Calculated properties

compound, symmetry, method, remark, result
Br6 K1 Pb1 Tl1, "P312, trigonal", LDA, doubtful, hole mass (harmonic mean over directions) 3.584 m_e
CdHgZnSe3, P3m1, mBJ, -, hole mass (harmonic mean over directions) 0.304 m_e
K4ZnSb2, R-3m, r2SCAN+D4, doubtful, hole mass (harmonic mean over directions) 1.755 m_e
O5 S1 Sb1 Sc1 Zn2, "P1, triclinic", AM05, -, hole mass (harmonic mean over directions) 1.220 m_e
Mg1 Pb2 Se5 Zn2, "I-4m2, tetragonal", vdW-DF3-opt2, doubtful, hole mass (harmonic mean over directions) 0.729 m_e
ZrTiPt2Si2, P-4m2, LAK, -, hole mass (harmonic mean over directions) 0.549 m_e
At2 K1 Li1 Se6, "R3, rhombohedral", PBEsol, -, hole mass (harmonic mean over directions) 0.496 m_e
Se1 Te4 Zn5, "I-4m2, tetragonal", PBEsol, -, hole mass (harmonic mean over directions) 0.193 m_e; shear modulus (Hill average) 24.80 GPa; Young's modulus (Hill average) 64.32 GPa; elastic constant C11 92.18 GPa; elastic constant C12 24.86 GPa
CsRbLi2Te2, P4mm, r2SCAN, -, hole mass (harmonic mean over directions) 0.804 m_e
Bi6WO12, R-3, LDA, -, hole mass (harmonic mean over directions) 1.070 m_e
Mg3Hf2ZrO9, Cmmm, AK13, doubtful, hole mass (harmonic mean over directions) 0.650 m_e
Ge1 O8 Si1 Sn2, "Cmm2, orthorhombic", r2SCAN, -, hole mass (harmonic mean over directions) 1.517 m_e; shear modulus (Hill average) 129.3 GPa; Young's modulus (Hill average) 327.9 GPa; Poisson's ratio (Hill average) 0.268; longitudinal speed of sound in a polycrystal 8.059 km/s